Simulation summary

r2SCAN with half a core hole run on In-Ga-Zn oxide (amorphous, 5:1:3 metal atomic ratio), O atom (of a hydroxyl; neighbours Zn at 2.25 Å (which has 5 O), In at 2.33 Å (6 O), In at 2.48 Å (5 O); H at 0.969 Å; 0.97 Å from the defect) at interstitial H (charge +1; as a hydroxyl; nearest metals Zn at 2.6 Å, In at 2.8 Å, Zn at 2.8 Å, In at 2.9 Å and Ga at 3.0 Å) (remark: such values missed their lab check; a learned potential made the glass; includes a lasting rearrangement of the glass) finished: shift of the onset of the O K-edge absorption (relative to the same atom without the defect) = 2.32 eV, shift of the centroid of the O K-edge absorption (relative to the same atom without the defect) = 1.27 eV
DD-PBE0 on r2SCAN+rVV10 geometries run on periodic (110) heterostructure of rutile-structured TiO2 and GeO2, 1 and 3 cation planes in turn, stress-free, space group Pmmm (remark: not checked against measurements) finished: calculated band gap = 3.45 eV
HSE06 hybrid DFT run on Si2N2O (Cmc21), Al on Si's site, net spin 2 μB at charge +1 and 1 μB at charge 0 (remark: such values missed their lab check) finished: effective phonon energy (charge +1, along the +1/0 configuration coordinate) = 54 meV, relaxation energy (charge 0, from the geometry of charge +1) = 0.92 eV, Huang Rhys factor (charge 0, from the geometry of charge +1) = 12, effective phonon energy (charge 0, along the +1/0 configuration coordinate) = 66 meV
LAK on r2SCAN geometries run on amorphous-phase Ga2O3, O atom (bonded to 3 Ga; 2.97 Å from the defect) at interstitial H (charge -1; as a hydroxyl; nearest metals Ga at 2.4 Å, Ga at 2.4 Å, Ga at 2.8 Å, Ga at 3.0 Å and Ga at 3.3 Å) (remark: such values missed their lab check; a learned potential made the glass; metals trap two of the electrons, and in HSE06 such forms are almost never as stable as charge +1; includes a lasting rearrangement of the glass) finished: quadrupole coupling C_Q of ¹⁷O = 5.11 MHz
r2SCAN+rVV10//rev-vdW-DF2 run on decomposition of adsorbed Ru(PF3)5 to adsorbed Ru(PF3)4 and adsorbed PF3 on Ru(0001) with 7.5 preadsorbed O atoms per nm², lateral cell area: 1.59 nm² (remark: the same calculation in rev-vdW-DF2 missed its lab check on clean surfaces' barriers) finished: activation barrier from the adsorbed reactant = 0.92 eV, energy of the transition state relative to the gas-phase reactant = -0.07 eV
transition-state theory on optB88-vdW//r2SCAN+rVV10 run on bare Mo(110), diethylzinc adsorbed on a full inhibitor layer of aniline (bound by aniline → C6H6N* + ½ H2; 2.6 per nm²), less one molecule per cell,, 1.54 nm² cell, gas at 10 Pa (remark: not checked against measurements; with estimated vibrations) finished: log10 of the equilibrium fractional coverage by the intact molecule, ignoring reactions (250 °C) = 0.0
r2SCAN meta-GGA run on In-Ga-Zn oxide (amorphous, 4:1:1 metal atomic ratio), In atom (bonded to 6 O; 3.57 Å from the defect) at interstitial H (charge +1; as a hydroxyl; nearest metals In at 2.5 Å, In at 2.6 Å, In at 2.8 Å, Ga at 3.1 Å and In at 3.1 Å) (remark: not checked against measurements; a learned potential made the glass; without the cell's charged background, about 0.2 eV higher per unit of positive charge; with the core hole its sign may differ) finished: initial-state In 1s binding-energy shift (relative to its element's mean in the defect-free film) = -0.02 eV, initial-state In 1s binding-energy shift (relative to the same atom without the defect) = 0.14 eV
r2SCAN meta-GGA run on In-Ga-Zn oxide (amorphous, 1:3:2 metal atomic ratio), Zn atom (bonded to 5 O; to 6 O without the defect; 3.64 Å from the defect) at interstitial H (charge -1; as a hydroxyl; nearest metals Zn at 2.3 Å, Ga at 2.4 Å, Ga at 2.4 Å, In at 2.8 Å and In at 3.2 Å) (remark: such values missed their lab check; a learned potential made the glass; metals trap two of the electrons, and in HSE06 such forms are almost never as stable as charge +1; includes a lasting rearrangement of the glass) finished: quadrupole coupling C_Q of ⁶⁷Zn = 21.3 MHz, field-gradient asymmetry η = 0.11
r2SCAN-D4/SMD//B3LYP-D4 run on the aqueous cleavage of the Si-N bond of Si(OH)3-NH2 (a cluster model of silicon nitride) by OH⁻, 4 further explicit waters, etchant at 1 mol/L, associative path (remark: this method missed its lab check; in ωB97M-V/SMD it lies below a neighboring minimum, so is no barrier from that side) finished: Gibbs energy of the third transition state relative to the separated reactants (H transfer, 25 °C) = -10.2 kJ/mol
r2SCAN+rVV10 run on wurtzite Al0.75Sc0.25N with Zr on 6.25% of the cation sites and compensating vacancies on 2.08% of the cation sites, (0001) film at +3% biaxial strain, one quasi-random Al32Sc12Zr3N48 cell, single domain (remark: not checked against measurements) finished: elastic constant C11 = 277 GPa, elastic constant C12 = 133 GPa, elastic constant C13 = 129 GPa, elastic constant C33 = 30 GPa, elastic constant C44 = 125 GPa
DFT (PBEsol) run on vanadium trialuminide (Al3V) (I4/mmm), substitutional V on the Al sublattice paired with a single Al vacancy, D0_22 structure (remark: not checked against measurements; uses lower magnetic states in which it wasn't relaxed) finished: binding energy (positive if they attract) (Al vacancy and V on Al's site) = 0.28 eV
r2SCAN with half a core hole run on In-Ga-Zn oxide (amorphous, 1:2:1 metal atomic ratio), O atom (neighbours Ga at 1.83 Å (which has 4 O), Zn at 1.96 Å (5 O), In at 2.14 Å (5 O)), quenched structure 3, no defects, broadening of 1 eV, energy axis shifted so the ZnO peak matches experiment (remark: not checked against measurements; a learned potential made the glass) finished: peak cross-section of the O K-edge absorption (1st of 3 peaks) = 0.97 Mb, peak cross-section of the O K-edge absorption (2nd of 3 peaks) = 1.13 Mb, peak cross-section of the O K-edge absorption (3rd of 3 peaks) = 0.94 Mb
LAK on r2SCAN geometries run on In-Ga-Zn oxide (amorphous, 2:2:1 metal atomic ratio), In atom (neighbours O at 2.02, 2.06, 2.15, 2.22 and 2.53 Å; nearest metal Ga at 2.98 Å; 3.55 Å from the defect) at interstitial H (charge +1; as a hydroxyl; nearest metals Ga at 2.3 Å, Ga at 2.5 Å, Zn at 2.6 Å, In at 2.7 Å and Zn at 3.2 Å) (remark: such values missed their lab check, which had only other elements; a learned potential made the glass; the sign means little, as η is near 1) finished: quadrupole coupling C_Q of ¹¹⁵In = -370 MHz, field-gradient asymmetry η = 0.87
PBE0-D3(BJ)/SMD//B3LYP-D4 run on breaking of the Si–F bond in Si(OH)2F-F by aqueous OH⁻, plus 3 explicit H2O, etchant conc. 1 M, proceeding associatively (remark: this method missed its lab check) finished: Gibbs energy barrier at 25 °C (largest rise from the reactants or any minimum reached first) = 56.5 kJ/mol, log10 of the Eyring rate per bond in s⁻¹ (25 °C, 1 mol/L of etchant) = 2.9
r2SCAN+rVV10 run on O vacancy with added 2 F near the interface of amorphous HfO2 on monolayer WSe2, distance from interface 1 into the amorphous HfO2: 2.0 Å (remark: one site in one model; not checked against measurements) finished: binding energy (positive if bound) relative to 2 free F atoms (charge 0 before and after) = 13.43 eV
r2SCAN+rVV10 run on TiO2:Sc,W (rutile, 2 Sc_Ti + 1 W_Ti in 8 f.u.), lowest-energy ordering found, stress-free Imm2 structure, ideal rutile setting with a ≤ b (remark: not checked against measurements) finished: lattice constant a = 4.648 Å, lattice constant b = 4.648 Å, lattice constant c = 3.025 Å, volume per formula unit = 32.67 Å³, largest deviation of a cell angle from 90° = 1.1 degrees
r2SCAN ΔSCF on r2SCAN+rVV10 geometries run on hydroxylated wurtzite ZnO(0001), with 5.6 bridging OH per nm², surface O atom (bonded to H and 2 Zn; 0.2 Å above the adsorbate-free surface's top heavy atom) beside the adsorbed product of the step O-GaEt2* + H2O → O-GaEt(OH)* + C2H6 (earlier: GaEt3 binds at O-H and loses Et as C2H6), coverage 0.92 per nm² (remark: its lab check passed, but had no case like this; the slab has an unscreened polarization field; the slab's own field lowers the top's lines by roughly 0.2 eV against the substrate's; the product may have lower forms) finished: core-level O 1s binding energy (from the vacuum level of the adsorbate-free surface, calibrated to one measured line) = 534.52 eV, core-level O 1s binding-energy shift (relative to the substrate's own line) = 1.24 eV, initial-state part of the O 1s shift (relative to the substrate's own line) = 0.20 eV
HSE06 hybrid DFT run on wurtzite GaN with 8.33% Mg and 4.17% Nb on the cation sublattice, zero stress, single Ga42Mg4Nb2N48 SQS, monodomain state (remark: the same calculation in r2SCAN+rVV10 missed its lab check) finished: piezoelectric constant d33 = 3.5 pm/V, piezoelectric constant d31 = -1.6 pm/V, piezoelectric constant d15 = -3.0 pm/V, piezoelectric constant d33,f of a clamped film (along c) = 2.57 pm/V
RPBE run on a single Ru adatom on Cu(110) (remark: the same calculation in r2SCAN+rVV10 missed its lab check on metal adatoms; the adatom is metastable, as it's lower once it enters or rearranges the surface) finished: adsorption energy from the free atom (negative if bound) = -3.686 eV
r2SCAN ΔSCF run on diamond (carbon), hydrogen–tin complex (H(i)–Sn(C)), charge +1, atom: C with 1 H at 1.03 Å, 3 C at 1.55 Å and 1 Sn at 1.95 Å, 1.0 Å from the defect (remark: such values missed their lab check) finished: initial-state part of the C 1s shift (relative to the perfect crystal) = 0.67 eV, final-state (screening) part of the C 1s shift (relative to the perfect crystal) = -0.10 eV
optB88-vdW//rev-vdW-DF2 run on CH3N adsorbed on Al-terminated γ-TiAl(110) (remark: the same calculation in rev-vdW-DF2 missed its lab check) finished: formation energy (against CH4(g), NH3(g) and H2(g)) = -0.17 eV
r2SCAN meta-GGA run on non-crystalline In-Ga oxide of metal composition In:Ga = 1:1, O atom (bonded to 2 In and 1 Ga; to 3 In and 1 Ga without the defect; 3.13 Å from the defect) at an O vacancy (charge 0; the missing O was bonded to 1 In and 2 Ga; nearest metals Ga at 1.4 Å, Ga at 1.6 Å, In at 2.6 Å, In at 3.8 Å and In at 3.9 Å) (remark: not checked against measurements; a learned potential made the glass; with the core hole its sign may differ) finished: initial-state O 1s binding-energy shift (relative to its element's mean in the defect-free film) = -0.23 eV, initial-state O 1s binding-energy shift (relative to the same atom without the defect) = -0.34 eV
harmonic transition-state theory on r2SCAN+rVV10//rev-vdW-DF2 run on CH3CH(CH2)CH3 ligand loss, Al(CH3CH(CH2)CH3)Cl2* → AlCl2* + CH3CH(CH2)CH3*, on the Al/Ir-terminated (110) face of IrAl (remark: the same calculation in rev-vdW-DF2 missed its lab check on barriers; an earlier saddle may be higher) finished: log10 of the forward rate constant in s⁻¹ (200 °C) = 13.0, log10 of the forward rate constant in s⁻¹ (300 °C) = 12.9, log10 of the forward rate constant in s⁻¹ (400 °C) = 12.8, log10 of the backward rate constant in s⁻¹ (300 °C, per site at unit coverages) = 10.1, log10 of the reaction probability per collision from the gas (300 °C) = 0.0
r2SCAN+rVV10 run on a free-standing (011) film of 8 cation layers cut from polar orthorhombic (Pca21) ZrO2, polar axis c, with 1 × (O²⁻ added on the positive face and O²⁻ taken off on the negative face) per 38 Å² cell (remark: not checked against measurements; it may have no barrier to the lower form; only metastable) finished: vacuum level at the polarization's positive face minus that at its negative face = 1.43 eV
r2SCAN+rVV10 run on H-saturated Si(100)-(2×1) dimer surface, one H per dimer atom, reaction Si-H* + MoO2Cl2 → Si-MoO2Cl* + HCl (ligand exchange on a hydrogen-ended surface), lateral cell area of 1.18 nm² finished: H-Cl distance at the transition state (a bond that the reaction forms) = 1.50 Å, Mo-Si distance at the transition state (a bond that the reaction forms) = 2.70 Å, Si-H distance at the transition state (a bond that the reaction breaks) = 1.91 Å, Mo-Cl distance at the transition state (a bond that the reaction breaks) = 2.64 Å, lower bound on the transition state's imaginary frequency = 423 cm-1
B2GP-PLYP-D3(BJ)//ωB97X-D3(BJ) run on gaseous PdBr2, name: palladium dibromide (remark: not checked against measurements) finished: adiabatic ionization energy (the cation is rearranged) = 9.45 eV, vertical electron affinity = 2.77 eV, adiabatic electron affinity = 3.99 eV, anion vertical detachment energy = 4.39 eV
HISS run on an O vacancy with added 2 H near the interface of amorphous Al2O3 on amorphous InGaZnO4, 1.5 Å into the amorphous InGaZnO4 from interface 1 (remark: one site in one model; a nearby site is lower; a lower state of another sort isn't counted; a lower structure may be missing; the passivant doesn't stay bonded at the defect; includes a wider rearrangement of the stack; not checked against measurements) finished: binding energy (positive if bound) relative to 2 free H atoms (Fermi level at the VBM of amorphous InGaZnO4) = 12.13 eV, binding energy (positive if bound) relative to 2 free H atoms (Fermi level at mid-gap of amorphous InGaZnO4) = 8.57 eV
r2SCAN+rVV10 run on bare W(110), reaction Mo(C6H6)2 → C12H11Mo* + H* (by C-H scission) at a full inhibitor layer of bis(dimethylamino)dimethylsilane (bound by SiMe2(NMe2)2 → SiC4H12N* + C2H6N*; 1.3 per nm²), 1.48 nm² cell (remark: not checked against measurements; the inhibitors move aside, over an unknown barrier) finished: activation barrier (from the adsorbed state) = 1.13 eV
r2SCAN on r2SCAN+rVV10 geometries run on pristine (010) facet of Pnma NiSi (smallest lattice constant b), surface Ni atom (bonded to 4 Si, and to S of the adsorbate; 0.2 Å above the adsorbate-free surface's top heavy atom) beside intact adsorbed MeSH, 0.89 nm⁻² coverage (remark: the thin slab distorts; the surface is metastable, as it has a lower form; at best metastable, as a reacted form is lower) finished: Bader charge of Ni (ground state) = -0.35 e, Bader charge of Ni (with the core hole, counting its charge) = 0.01 e
rev-vdW-DF2 run on an adatom of Al on free-standing monolayer 1T-HfS2 (remark: depends on the cell's size; not checked against measurements) finished: formation energy when neutral (from fcc Al) = 0.82 eV
a collision-limit estimate on ωB97M(2)//PBE0-D3(BJ) run on gas-phase reaction PH2Ph → PH2 + Ph (remark: not checked against measurements; a structure keeps a stray imaginary mode) finished: log10 of an upper bound on the high-pressure rate constant in s⁻¹ (200 °C) = -20.8, log10 of an upper bound on the high-pressure rate constant in s⁻¹ (300 °C) = -14.0, log10 of an upper bound on the high-pressure rate constant in s⁻¹ (400 °C) = -9.2
r2SCAN ΔSCF on r2SCAN+rVV10 geometries run on (101)-oriented α-cristobalite SiO2 with a single-silanol surface concentration of 4.9 × 10¹⁴ cm⁻², Al atom (bonded to 4 Cl) of intact adsorbed Al2Cl6, 0.61 nm⁻² coverage (remark: its lab check passed, but had no case like this; partly dissociated, with a bond stretched by over 18%; its calibration, in a metal, may not carry over; at best metastable, as a reacted form is lower) finished: core-level Al 2p3/2 binding energy (from the vacuum level of the adsorbate-free surface, calibrated to one measured line) = 81.22 eV